We ran rSCAN on a two-dimensional structure of ScSbSeTe<sub>2</sub> and found that its ionization potential (IP) is 5.5 eV.

We ran r²SCAN on Zr<sub>2</sub>LaKO<sub>6</sub> (I-42m) (+1.2% biaxial strain in the (001) plane) and found that its computed E<sub>g</sub>^dir is 4.081 eV.

We ran DFT-LDA on Zn<sub>4</sub>SSe<sub>3</sub> (P4/mmm) and found that its DOS near E<sub>F</sub> (about ±0.2 eV) is 0.313 states/eV per atom.

When Ag<sub>2</sub>Mg<sub>3</sub>Li<sub>3</sub> (Amm2) (+2% biaxial strain in the (001) plane, other dimensions held) is calculated with PBE+D4, the DOS near E<sub>F</sub> (about ±0.2 eV) is 0.343 states/eV per atom.

When Mg2Cd2ZnHgTe6 (C2) (+0.5% biaxial strain in the (100) plane) is calculated with PBE+D3(BJ), the hole eff. mass (directional harmonic avg.) is 0.167 m_0.

When ZnSb<sub>4</sub> (P2<sub>1</sub>/c) is calculated with GGA-PBE, the average distance from the Zn site to its 6 nearest neighbors is 2.986 angstrom.

We ran HSE06@PBE on HfO<sub>2</sub> (P4<sub>2</sub>/nmc) (-1% uniaxial strain along [001]) and found that its computed E<sub>g</sub>^dir is 6.540 eV. When unstrained HfO2 (phase not stated) is measured, the smallest direct gap is 5.9 eV.

When GeWO<sub>5</sub> (I4mm) is calculated with CHGNet 0.3.0 (machine-learned potential), the atomic volume is 17 Å3/atom.

We ran EAM (force field) on CuAl (R-3m) (-2% biaxial strain in the (0001) plane) and found that its total energy per atom referenced to zero strain is 11.92 meV per atom and its mean in-plane stress σ<sub>∥</sub> (positive = tensile) is -7.641 GPa.

When bct Sn (I4/mmm) (+2.4% biaxial strain in the (110) plane, other dimensions held) is calculated with r²SCAN (remark: doubtful), the total energy per atom referenced to zero strain is 9.997 meV per atom.

When PtCoTi<sub>2</sub>Zr<sub>2</sub> (C2/m) is calculated with GGA-PBEsol, the ΔH<sub>f</sub> is -0.6 eV/atom.

When SiO<sub>2</sub> (C2) is calculated with PBE+D3(BJ) (remark: doubtful), the hole eff. mass (directional harmonic avg.) is 4.667 m_0.